{"compound": "tetragonal VW2", "space_group": "I4/mmm", "system": "Mn substituting for vanadium (Mn_V), on 1 of 9 sublattice sites", "method": "LDA", "remark": "doubtful: it includes the strain energy of another functional's geometry", "substitutional energy [eV]": 0.6}
{"compound": "monoclinic SrSnS2", "space_group": "P21/m", "system": "(001)-oriented surface, 11.8 Å thick film", "method": "optB86b-vdW", "remark": "doubtful: it includes the strain energy of another functional's geometry", "surface energy σ [J m⁻²]": 0.5}
{"compound": "tetragonal Ca2CoNiO2", "space_group": "I-42m", "method": "HISS", "computed band gap Eg [eV]": 0.0}
{"compound": "rhombohedral MgCN2", "space_group": "R-3m", "system": "(11-20)-oriented surface, 6.5 Å thick film", "method": "SCAN", "EA [eV]": 1.7}
{"compound": "monoclinic In4Sn5", "space_group": "C2/m", "system": "(010)-oriented surface, 7.2 Å thick film", "method": "HSE06", "computed band gap Eg [eV]": 0.0}
{"compound": "rhombohedral Ga4AlN2As3", "space_group": "R3m", "system": "(11-20)-oriented surface, 5.5 Å thick film", "method": "HSE06", "remark": "doubtful: it includes the strain energy of another functional's geometry", "surface energy σ [J m⁻²]": 0.4}
{"compound": "tetragonal Ta2Pd9Zn", "space_group": "P4/mmm", "system": "neutral antisite Pd on the Ta sublattice (Pd_Ta), 24-atom cell, μi = μi(pure element)", "method": "MACE-MPA-0 (machine-learned potential)", "E_form [eV]": 1.3}
{"compound": "tetragonal Ce2InGe2", "space_group": "P4/mbm", "method": "MACE-MPA-0 (machine-learned potential)", "E_f [eV atom⁻¹]": -0.6}
{"compound": "monoclinic Ti3Rh2Pt2", "space_group": "C2/m", "system": "(001)-oriented surface, 12.6 Å thick film", "method": "r2SCAN", "surface energy σ [J m⁻²]": 2.0}
{"compound": "tetragonal Cu8In", "space_group": "I4/mmm", "system": "(110)-oriented surface, 11.0 Å thick film", "method": "rev-vdW-DF2", "electronic DOS in a window of about ±0.2 eV centered on the Fermi energy [states/eV per atom]": 0.327}
{"compound": "trigonal Ti2Mo2S5Te3", "space_group": "P3m1", "method": "r2SCAN+rVV10", "a-axis length [Å]": 3.377, "unit cell dimension c [Å]": 26.02}
{"compound": "tetragonal Sc2AgGa2", "space_group": "P4/mbm", "method": "MACE-MPA-0 (machine-learned potential)", "volume per atom [A^3/atom]": 19}
{"compound": "trigonal Ta2WCo9", "space_group": "P-3m1", "system": "(0001)-oriented surface, 18.6 Å thick film", "method": "PBEsol", "surface energy σ [J m⁻²]": 3.1}
{"compound": "orthorhombic Sc6Zn4CdSi", "space_group": "Cmmm", "method": "r2SCAN+D3(BJ)", "volume per atom [A^3/atom]": 18}
{"compound": "LiAlTe2", "space_group": "I-42d", "system": "Co substituting for Al, 1 in 10", "method": "r2SCAN", "a-axis length [Å]": 6.371, "unit cell dimension c [Å]": 11.85, "mean dopant-site bond length (CN = 4) [Å]": 2.552, "volume change per atom [%]": -0.386}
{"compound": "Mn3P", "space_group": "Cmcm", "system": "(001) surface, 8.6 Å film", "method": "r2SCAN", "remark": "not the ground state", "net magnetization [μ_B/atom]": 2.6}